DFT results

Mo2C (space group Pbcn), Cl_{i} defect, at 1 bar Cl2, assuming no compound formation by DFT (r2SCAN) (remark: not checked against measurements; the lowest interstitial has a host atom off its site, which may take a high barrier to reach; in the undisturbed crystal it would dissolve less, bind to vacancies more strongly and perhaps move faster) => log10 of the solubility in Cl atoms per host atom (100 °C) -71.5, log10 of the solubility in Cl atoms per host atom (400 °C) -41.9, log10 of the solubility in Cl atoms per host atom (800 °C) -28.1
Au (space group Fm-3m), vacancy-trapped chlorine, equilibrated vacancies, P_Cl2 = 1 bar, provided no compound phase forms by PBEsol on rescaled r2SCAN geometries (remark: not checked against measurements) => log10 of the solubility in Cl atoms per host atom (100 °C) -19.5, log10 of the solubility in Cl atoms per host atom (400 °C) -12.5, log10 of the solubility in Cl atoms per host atom (800 °C) -9.2
HfB2 (space group P6/mmm), Cl_{i} defect, p(HCl) = p(H2) = 1 bar, assuming no compound formation by PBEsol on rescaled r2SCAN geometries (remark: not checked against measurements) => log10 of the solubility in Cl atoms per host atom (100 °C) -178.9, log10 of the solubility in Cl atoms per host atom (400 °C) -101.6, log10 of the solubility in Cl atoms per host atom (800 °C) -65.7
MoSi2 (space group I4/mmm), Cl_{i} defect, at 1 bar Cl2, assuming no compound formation by PBEsol on rescaled r2SCAN geometries (remark: not checked against measurements) => log10 of the solubility in Cl atoms per host atom (100 °C) -107.3, log10 of the solubility in Cl atoms per host atom (400 °C) -61.7, log10 of the solubility in Cl atoms per host atom (800 °C) -40.4
Ag (space group Fm-3m), Cl trapped at a vacancy, vacancies in equilibrium, under 1 bar of Cl2, if no compound forms by r2SCAN+rVV10 on rescaled r2SCAN geometries (remark: not checked against measurements; beyond the dilute limit, so only a formal value) => log10 of the solubility in Cl atoms per host atom (100 °C) -1.9
Mo3Si (space group Pm-3n), Cl_{i} defect, p(HCl) = p(H2) = 1 bar, assuming no compound formation by RPBE on rescaled r2SCAN geometries (remark: not checked against measurements) => log10 of the solubility in Cl atoms per host atom (100 °C) -119.6, log10 of the solubility in Cl atoms per host atom (400 °C) -68.5, log10 of the solubility in Cl atoms per host atom (800 °C) -44.7
TaSi2 (space group P6222), Cl_{i} defect, at 1 bar Cl2, assuming no compound formation by PBEsol on rescaled r2SCAN geometries (remark: not checked against measurements) => log10 of the solubility in Cl atoms per host atom (100 °C) -89.7, log10 of the solubility in Cl atoms per host atom (400 °C) -51.7, log10 of the solubility in Cl atoms per host atom (800 °C) -34.0